* palladium tetrafluoride (PdF4) (Fdd2): r²SCAN hole Frohlich coupling 1.75, mean longitudinal polar phonon 67 meV
* C14H8N2O6U (P-1): r2SCAN+rVV10 and r2SCAN hole Frohlich coupling 4.05, mean longitudinal polar phonon 55 meV
* strontium hydride iodide (SrHI) (P4/nmm): r2SCAN+rVV10 and r2SCAN hole Frohlich coupling 2.33, hole polaron binding 88 meV, hole polaron mass 1.2 m_e, mean longitudinal polar phonon 36 meV
* CdZr4(PO4)6 (R-3): r²SCAN hole Frohlich coupling 5.65, mean longitudinal polar phonon 74 meV
* Mg6Ge2Si (Immm): r²SCAN hole Frohlich coupling 0.354, hole polaron binding 13 meV, hole polaron mass 0.41 m_e, mean longitudinal polar phonon 37 meV
* AgVOF4 (P2_1/c): r²SCAN hole Frohlich coupling 11.4, mean longitudinal polar phonon 32 meV
* Dy2SiO4Se (Pbcm): r²SCAN hole Frohlich coupling 4.46, hole polaron binding 198 meV, mean longitudinal polar phonon 41 meV
* Cu3TaSe2S2 (Cmm2): r²SCAN hole Frohlich coupling 0.116, hole polaron binding 4.6 meV, hole polaron mass 0.77 m_e, mean longitudinal polar phonon 39 meV
* vaterite-type YBO3 (C2/c): r²SCAN hole Frohlich coupling 6.81, mean longitudinal polar phonon 76 meV
* ZnBeTe2 (Pna2_1): r2SCAN+rVV10 and r2SCAN hole Frohlich coupling 0.448, hole polaron binding 15 meV, hole polaron mass 0.66 m_e, mean longitudinal polar phonon 32 meV
* Zn4P6ON12 (I-43m): r²SCAN hole Frohlich coupling 2.67, hole polaron binding 237 meV, mean longitudinal polar phonon 85 meV
* ordered Hf0.75Ti0.25O2 (P-1): r²SCAN hole Frohlich coupling 3.93, hole polaron binding 322 meV, hole polaron mass 8.5 m_e, mean longitudinal polar phonon 77 meV
* LaSiF7 (P2_1/m): r²SCAN hole Frohlich coupling 19.2, mean longitudinal polar phonon 40 meV
* La3SbO3 (C2/m): r²SCAN hole Frohlich coupling 1.60, hole polaron binding 67 meV, hole polaron mass 0.71 m_e, mean longitudinal polar phonon 40 meV
* double perovskite La2MgPtO6: r²SCAN hole Frohlich coupling 3.67, hole polaron binding 205 meV, hole polaron mass 5.2 m_e, mean longitudinal polar phonon 53 meV
* LaInGeS4 (P2_1): r2SCAN+rVV10 and r2SCAN hole Frohlich coupling 2.16, hole polaron binding 52 meV, hole polaron mass 1.2 m_e, mean longitudinal polar phonon 23 meV